First-principles data

According to DFT-r2SCAN, monoclinic Cu₂HgSnSeS₃ (Cm) has a distance between the nearest copper and sulfur atoms of 2.29 Å, a distance between the nearest copper and selenium atoms of 2.45 Å, a distance between the nearest tin and sulfur atoms of 2.45 Å and a distance between the nearest mercury and sulfur atoms of 2.58 Å.

At the r²SCAN+rVV10 level, hexagonal KCuTe (P6₃/mmc) shows a distance between the nearest copper and tellurium atoms of 2.55 Å and a distance between the nearest potassium and copper atoms of 3.55 Å.

According to r²SCAN+U, trigonal Ba₃Ta₂VO₉ (P-3m1) has a distance between the nearest tantalum and oxygen atoms of 1.93 Å, a distance between the nearest vanadium and oxygen atoms of 2.13 Å and a distance between the nearest barium and oxygen atoms of 2.88 Å.

According to DFT-r2SCAN, orthorhombic calcium plumbate (Pbam) has a distance between the nearest lead and oxygen atoms of 2.12 Å and a distance between the nearest calcium and oxygen atoms of 2.34 Å.

At the DFT-r2SCAN level, rhombohedral Cu₃NbSe₃S (R3m) shows a distance between the nearest copper and sulfur atoms of 2.32 Å, a distance between the nearest niobium and sulfur atoms of 2.32 Å and a distance between the nearest niobium and selenium atoms of 2.44 Å.

At the r²SCAN+rVV10 level, rhombohedral Cd₄ZnTe₅ (R3m) shows a distance between the nearest zinc and tellurium atoms of 2.64 Å and a distance between the nearest cadmium and tellurium atoms of 2.80 Å.

According to r²SCAN+rVV10, monoclinic SbS₂ (C2/m) has a smallest sulfur–sulfur separation d_min of 2.07 Å and a distance between the nearest antimony and sulfur atoms of 2.46 Å.

At the r²SCAN+rVV10 level, hexagonal zirconium trichloride (P6₃/mcm) shows a distance between the nearest zirconium and chlorine atoms of 2.55 Å.

At the DFT-r2SCAN level, triclinic Rb₂Cu(H₂P₂O₇)₂·2H₂O (P-1) shows a distance between the nearest hydrogen and oxygen atoms of 0.97 Å, a distance between the nearest phosphorus and oxygen atoms of 1.50 Å, a distance between the nearest copper and oxygen atoms of 1.96 Å and a distance between the nearest rubidium and oxygen atoms of 2.95 Å.

According to DFT-r2SCAN, monoclinic Bi₂ZnO₄ (C2/m) has a distance between the nearest zinc and oxygen atoms of 1.99 Å and a distance between the nearest bismuth and oxygen atoms of 2.14 Å.

At the DFT-r2SCAN level, Ag6SiF12 (R-3) shows a distance between the nearest silicon and fluorine atoms of 1.70 Å and a distance between the nearest silver and fluorine atoms of 2.16 Å.

At the r²SCAN+rVV10 level, monoclinic BaB₂Se₄ (Cc) shows a distance between the nearest boron and selenium atoms of 1.92 Å and a distance between the nearest barium and selenium atoms of 3.35 Å.

At the DFT-r2SCAN level, rhombohedral SrAl₂Sb₂O₇ (R32) shows a distance between the nearest aluminum and oxygen atoms of 1.72 Å, a distance between the nearest antimony and oxygen atoms of 1.96 Å and a distance between the nearest strontium and oxygen atoms of 2.60 Å.

According to r²SCAN+U, rhombohedral Sr₆Ni₅O₁₅ (R32) has a distance between the nearest nickel and oxygen atoms of 1.82 Å and a distance between the nearest strontium and oxygen atoms of 2.43 Å.

At the DFT-r2SCAN level, Sr4Ru4O11 (Pm) shows a distance between the nearest ruthenium and oxygen atoms of 1.96 Å and a distance between the nearest strontium and oxygen atoms of 2.48 Å.

According to r²SCAN+rVV10, rhombohedral Bi₈Se₉ (R-3m) has a distance between the nearest bismuth and selenium atoms of 2.86 Å and a smallest bismuth–bismuth separation d_min of 3.00 Å.

At the r²SCAN+rVV10 level, hexagonal SrCaAs₂ (P-62m) shows a smallest arsenic–arsenic separation d_min of 2.50 Å, a distance between the nearest calcium and arsenic atoms of 3.02 Å and a distance between the nearest strontium and arsenic atoms of 3.12 Å.

According to DFT-r2SCAN, Ag2BiAsSe4 (Imma) has a distance between the nearest arsenic and selenium atoms of 2.78 Å, a distance between the nearest silver and selenium atoms of 2.79 Å and a distance between the nearest bismuth and selenium atoms of 2.91 Å.

At the r²SCAN+rVV10 level, hexagonal KAs₄O₆I (P6/mmm) shows a distance between the nearest arsenic and oxygen atoms of 1.81 Å, a distance between the nearest potassium and oxygen atoms of 3.08 Å and a distance between the nearest arsenic and iodine atoms of 3.62 Å.

According to r²SCAN+U, monoclinic Co₂Si(P₂O₇)₂ (C2/c) has a distance between the nearest phosphorus and oxygen atoms of 1.49 Å, a distance between the nearest silicon and oxygen atoms of 1.60 Å and a distance between the nearest cobalt and oxygen atoms of 1.99 Å.

According to DFT-r2SCAN, orthorhombic MnFeP (Pnma) has a distance between the nearest iron and phosphorus atoms of 2.20 Å and a distance between the nearest manganese and phosphorus atoms of 2.51 Å.

At the DFT-r2SCAN level, triclinic calcium magnesium pyrophosphate (P-1) shows a distance between the nearest phosphorus and oxygen atoms of 1.50 Å, a distance between the nearest magnesium and oxygen atoms of 2.07 Å and a distance between the nearest calcium and oxygen atoms of 2.28 Å.

According to DFT-r2SCAN, triclinic PbCuAsO₄ (P-1) has a distance between the nearest arsenic and oxygen atoms of 1.68 Å, a distance between the nearest copper and oxygen atoms of 1.84 Å and a distance between the nearest lead and oxygen atoms of 2.37 Å.

At the r²SCAN+rVV10 level, monoclinic tin sesquioxide (C2/m) shows a distance between the nearest tin and oxygen atoms of 2.04 Å.

According to r²SCAN+U, cubic Ba₂NiUO₆ (Fm-3m) has a distance between the nearest uranium and oxygen atoms of 2.08 Å, a distance between the nearest nickel and oxygen atoms of 2.10 Å and a distance between the nearest barium and oxygen atoms of 2.95 Å.

According to DFT-r2SCAN, Na₂MgAlF₇ weberite has a distance between the nearest aluminum and fluorine atoms of 1.79 Å, a distance between the nearest magnesium and fluorine atoms of 1.94 Å and a distance between the nearest sodium and fluorine atoms of 2.21 Å.

According to r²SCAN+rVV10, Sb2SiTe4 (R-3m) has a distance between the nearest silicon and tellurium atoms of 2.91 Å and a distance between the nearest antimony and tellurium atoms of 2.99 Å.

At the r²SCAN+U level, MgMnTeO6 (P312) shows a distance between the nearest manganese and oxygen atoms of 1.90 Å, a distance between the nearest tellurium and oxygen atoms of 1.92 Å and a distance between the nearest magnesium and oxygen atoms of 2.15 Å.

At the DFT-r2SCAN level, trigonal CaBe₂P₂ (P-3m1) shows a distance between the nearest beryllium and phosphorus atoms of 2.23 Å and a distance between the nearest calcium and phosphorus atoms of 2.86 Å.

At the DFT-r2SCAN level, monoclinic titanium niobium oxide (Cm) shows a distance between the nearest titanium and oxygen atoms of 1.74 Å and a distance between the nearest niobium and oxygen atoms of 1.76 Å.

According to DFT-r2SCAN, tetragonal BaDy₂PdO₅ (P4/mbm) has a distance between the nearest palladium and oxygen atoms of 2.00 Å, a distance between the nearest dysprosium and oxygen atoms of 2.22 Å and a distance between the nearest barium and oxygen atoms of 2.93 Å.

At the DFT-r2SCAN level, tetragonal Nb₃P (P4₂/n) shows a distance between the nearest niobium and phosphorus atoms of 2.55 Å.